LDA on r2SCAN+rVV10 geometries predicts that a shorted parallel-plate capacitor made of (0001)-oriented WZ Ga0.67Sc0.33N and (111)-oriented, titanium-terminated TiC electrodes (8 cation planes thick, ordered alloy with zigzag chains of the rarer cation, rock-salt TiC strained to fit the film, single domain) (remark: not checked against measurements; the electrode is strained by up to 6.3%; an interface reacted; rough, as the potential in the film isn't linear) has an Ez in the film (+z along the out-of-plane polarization) of -2.4 MV/cm. r2SCAN gives wurtzite-type GaN with beryllium substituted on 16.7% and titanium on 16.7% of the cation sites (stress-free, one quasi-random Ga32Be8Ti8N48 cell, uniform polarization reversal through the layered hexagonal structure) (remark: not checked against measurements) a switching barrier Eb of 316.0 meV per formula unit, a reaction energy of polarization switching, E_final − E_initial, without dopant rearrangement of 0.0 meV per formula unit and a spontaneous polarisation along c, taken as half the switched charge of 133.6 μC/cm². r2SCAN+rVV10//rev-vdW-DF2 gives atomic F adsorbed on Ru/Si-terminated CsCl-type RuSi(110) precovered with 14.4 F per nm² (0.97 nm² cell) (remark: the same calculation in rev-vdW-DF2 missed its lab check on clean surfaces; the surface itself rearranges; the layer rearranges into a lower form than its reference; an adsorbed state may be short-lived; the layer has a lower arrangement that the search missed; the search may have missed a lower arrangement of the layer; may include a further rebuilding of the surface; the layer is metastable) a chemisorption or physisorption energy (negative if bound) of -4.24 eV. r2SCAN ΔSCF gives an O atom (bonded to 2 Hf at 1.97 to 2.12 Å and 1 La at 2.25 Å; bonded to the added La; 4.4 Å into the monoclinic HfO2(010) from the electrode's outer plane) at La on Hf's site (2.8 Å into the monoclinic HfO2(010) from the electrode's outer plane) in a stack of TiN(001)/m-HfO2(010)/TiN(001) stack with 3.7 extra O atoms per nm² (remark: atoms' shifts narrowly missed their lab check; one small model of the interface; the shift's zero is unsure by a few tenths of an eV) a BE(O 1s) − mean BE(O 1s in defect-free monoclinic HfO2(010), 3–5.5 Å from the metal) of -0.80 eV. HSE06 on r2SCAN geometries gives an In atom (neighbours O at 2.05, 2.06, 2.08, 2.12 and 2.57 Å; nearest metal In at 3.04 Å; 2.8 Å from the defect) at an O vacancy with one H 2.8 Å away (charge 0; as H on metal; the missing O was bonded to 1 In and 2 Ga; the metals nearest to the vacant site are Ga at 2.1 Å, In at 2.2 Å, Ga at 2.6 Å, In at 2.8 Å and Ga at 3.2 Å) in amorphous In-Ga oxide (In:Ga = 1:5) (remark: not checked against measurements; a learned potential made the glass; this method's Ga and In couplings were 30 to 70% too small in two measured radicals; the isotropic part lacks core polarization; this form is never the stable one in HSE06) an isotropic part of the ¹¹⁵In hyperfine tensor of 626 MHz, a principal value of A(¹¹⁵In) with the smallest magnitude of 601 MHz, a middle eigenvalue of the In-115 hyperfine matrix (ordered by magnitude) of 606 MHz and a principal hyperfine parameter Aii of ¹¹⁵In (largest in magnitude) of 672 MHz. r2SCAN ΔSCF on r2SCAN+rVV10 geometries predicts that a Cl atom (in Cl2MoO2; bonded to Mo; one of 2 alike) of reacted MoO2Cl2 (turned into Cl2FMoO2 (with F from the slab, on F and Ga)) on GaN(10-10), with one F on each top Ga and one H on each top N (coverage 1.01 per nm²) (remark: its lab check passed, but had no case like this; other products may be lower) has a binding energy Eb of the chlorine 2p3/2 level with respect to the vacuum level of the surface without adsorbates (calibrated to one measured line) of 204.57 eV. DD-PBE0 gives amorphous indium gallium zinc oxide (In:Ga:Zn = 2:1:1 in atomic ratio) with interstitial chlorine (mean over sites, Fermi level at the conduction band minimum, against ½Cl2) (remark: a learned potential made the glass; not checked against measurements) a defect formation energy E^f[X^q] for q = -1 of -1.23 eV. LAK on r2SCAN geometries gives an O atom (bonded to 3 Ga; 2.58 Å from the defect) at an O vacancy holding two H (charge 0; as two H on metals; the missing O was bonded to 2 Ga; nearest metals Ga at 1.7 Å, Ga at 1.9 Å, Ga at 2.6 Å, In at 3.4 Å and In at 3.5 Å) in amorphous indium gallium oxide with an atomic In:Ga ratio of 1:2 (remark: such values missed their lab check; a learned potential made the glass; includes a lasting rearrangement of the glass) a C_Q (e²qQ/h) of ¹⁷O of 4.39 MHz. r2SCAN predicts that a symmetric Σ7 (321)[-111] tilt grain boundary in RuAl (CsCl structure) decorated with Ni on Al sites (1.0 solute atoms per nm²) (remark: not checked against measurements) has a lowest segregation energy relative to the same kind of site in bulk RuAl (negative if bound) of -0.27 eV. HSE06 gives the (O_{i}–Hf_{Si}) defect complex in beta-Si3N4 (in its lowest form at each charge) (remark: not checked against measurements) a V_rel (q = 0) of 14.2 Å^3, a dE_f/dε for biaxial strain in the (001) plane, tension positive, q = 0 of -273 meV/%, a dE_f/dε for uniaxial stress ∥ [100] (ε > 0 in tension, q = 0, min. over orientations) of -111 meV/% and a highest slope of formation energy vs. tensile strain among defect orientations, uniaxial stress along [100], charge 0 of -38 meV/%. G0W0@ωB97X-D3(BJ)//ωB97X-D3(BJ) predicts that gaseous VO(OiPr)2 (name: diisopropoxooxovanadium) (remark: not checked against measurements) has a negative of the energy of occupied level 7 relative to vacuum, counted from the highest, degenerate levels grouped of 12.6 eV, a negative of the energy of occupied level 8 relative to vacuum, counted from the highest, degenerate levels grouped of 13.0 eV, a negative of the energy of occupied level 9 relative to vacuum, counted from the highest, degenerate levels grouped of 13.0 eV, a negative of the energy of occupied level 10 relative to vacuum, counted from the highest, degenerate levels grouped of 13.2 eV, a negative of the energy of occupied level 11 relative to vacuum, counted from the highest, degenerate levels grouped of 13.2 eV and a negative of the energy of occupied level 12 relative to vacuum, counted from the highest, degenerate levels grouped of 13.9 eV. HSE06 predicts that the point defect La_{Zr} in baddeleyite (ZrO2) (net spin 1 μB at charge 0 and 0 μB at charge -1) (remark: the same atoms are lower as another defect; from an extrapolated curve; such values missed their lab check) has an E_rel (q = 0, from the q = -1 geometry) of 1.12 eV and a HR factor, q = 0, starting at the q = -1 geometry of 29.